Simulation summary

BN [F-43m], interstitial O / DFT-HSE06 (remark: a lower state may be missing; the host's gap may be too narrow; this method missed its lab check) / ε(+1/0) − E$_v$: 1.38 eV / E$_c$ − ε(+1/0): 4.41 eV
zinc-blende GaP [F-43m], Ru on Ga's site / r²SCAN with HSE06 band edges (remark: less sure for a partly filled d or f shell; a charge may not be stable) / ε(-1/-2) − E$_v$: 2.12 eV / E$_c$ − ε(-1/-2): 0.14 eV
4H-SiC [P63mc], interstitial Ru, in its lowest form at each charge / DFT-r2SCAN (remark: not checked against measurements) / ε(+1/-1) − E$_v$: 1.73 eV / shift per unit pressure of the (+1/-1) defect level measured from the valence band edge, E$_T$ − E$_V$: 16 meV/GPa / pressure coefficient of E$_C$ − ε(+1/-1): -14 meV/GPa
In adatom on free-standing monolayer 2H-MoSe$_2$ / r²SCAN+rVV10 (remark: the carrier is lower when delocalised; such values missed their lab check) / ε(0/-1) − E$_v$: 2.03 eV / E$_c$ − ε(0/-1): -0.46 eV / vacuum-aligned ε(0/-1): -3.55 eV
alpha-GeTe, point defect Rh$_{Ge}$ / DFT-HSE06 (remark: spin-orbit coupling matters here, and is left out; less sure for a partly filled d or f shell; this method missed its lab check) / ε(-2/-3) − E$_v$: 0.29 eV / E$_c$ − ε(-2/-3): 0.44 eV
adatom of Mo on free-standing monolayer MoS2 (2H) under 2% biaxial compression / DFT-HSE06 (remark: the same atoms are lower as another defect; a charge is only barely stable; such values missed their lab check) / ε(0/-1) − E$_v$: 2.50 eV / E$_c$ − ε(0/-1): 0.00 eV / vacuum-aligned ε(0/-1): -3.78 eV
cadmium interstitial in amorphous SiO$_2$, mean over the most stable site of each cell / r²SCAN+rVV10 on r²SCAN geometries (remark: not checked against measurements; a learned potential made the glass) / ε(+2/+1) − E$_v$: 1.89 eV / ε(+1/0) − E$_v$: 2.50 eV
fluorite CaF$_2$, point defect B$_{i}$ / r²SCAN with HSE06 band edges (remark: a lower state may be missing; the host's gap may be too narrow) / ε(+1/0) − E$_v$: 6.37 eV / E$_c$ − ε(+1/0): 3.07 eV / ε(0/-1) − E$_v$: 7.01 eV / E$_c$ − ε(0/-1): 2.44 eV
wurtzite GaN [P6$_3$mc], point defect Mg$_{i}$ / r²SCAN with HSE06 band edges + a hydrogenic model with r²SCAN's band mass (remark: a lower state may be missing; the host's gap may be too narrow) / ε(+2/+1) − E$_v$: 3.10 eV / E$_c$ − ε(+2/+1): 0.11 eV / ε(+1/0) − E$_v$: 3.19 eV / E$_c$ − ε(+1/0): 0.03 eV
bixbyite In$_2$O$_3$, point defect Mo$_{In}$, 6-fold O-coordinated In site, mean distance 2.19 Å, total magnetic moment 0 μB for q = +3 and 1 μB for q = +2 / DFT-r2SCAN (remark: this method missed its lab check) / ε(+3/+2) − E$_v$: 1.06 eV / E$_c$ − ε(+3/+2): 0.61 eV
substitutional Se on the W site in freestanding 2H-WSe$_2$ monolayer / DFT-HSE06 (remark: such values missed their lab check) / ε(+1/0) − E$_v$: 0.20 eV / E$_c$ − ε(+1/0): 1.88 eV / vacuum-aligned ε(+1/0): -5.27 eV / ε(0/-1) − E$_v$: 1.29 eV / E$_c$ − ε(0/-1): 0.79 eV / vacuum-aligned ε(0/-1): -4.18 eV
MgO [Fm-3m], As on O's site / r²SCAN with HSE06 band edges (remark: an unsure finite-size correction; a charge may not be stable; the host's gap may be too narrow; this method missed its lab check) / ε(+3/+2) − E$_v$: 1.69 eV / E$_c$ − ε(+3/+2): 4.85 eV